First-principles data

[BEEF-vdW] PdNi2Ag3In9 in P3m1, no. 156, Va_Ni⁰ (next to 3 Ag and 8 In), 45-atom cell, from the pure elements (remark: doubtful: it includes the strain energy of another functional's geometry): formation energy E_f = 0.39 eV